Te4 Ti3 (P63/m); r2SCAN meta-GGA; density 5.800 g/cm³; mean distance to the nearest neighbour 2.758 Å; lattice constant a 10.59 Å; lattice constant c 3.855 Å; mean distance from the Ti site to its 5 nearest neighbours 2.773 Å
Ba2Sr2SnGeS8 (Pm); HSE06 hybrid DFT; density 3.821 g/cm³; mean distance to the nearest neighbour 2.514 Å; lattice constant a 6.950 Å; lattice constant b 6.893 Å; lattice constant c 8.557 Å; β of the conventional cell 107.9 °
ScIrAl (P-62m); GGA-PBEsol; density 8.688 g/cm³; mean distance to the nearest neighbour 2.637 Å; lattice constant a 6.808 Å; lattice constant c 3.774 Å; mean distance from the Sc site to its 15 nearest neighbours 3.101 Å
VAu2 (P6/mmm); GGA-PBEsol (remark: not the ground state; doubtful); density 15.30 g/cm³; mean distance to the nearest neighbour 2.649 Å; lattice constant a 4.572 Å; lattice constant c 2.668 Å; mean distance from the V site to its 14 nearest neighbours 2.916 Å